| compound | symmetry | case | theory | d_min(Mn–Sb), q = 0 [Å] | distance of the Mn atom from the lattice site, charge 0 [Å] | d_min(Mn–Sb), q = -1 [Å] | distance of the Mn atom from the lattice site, charge -1 [Å] |
|---|---|---|---|---|---|---|---|
| tetragonal GaAlSb2 | P-4m2, No. 115 | Mn(Ga) center, an ordered alloy | HSE06 hybrid DFT | 2.69 | 0.01 | 2.70 | 0.01 |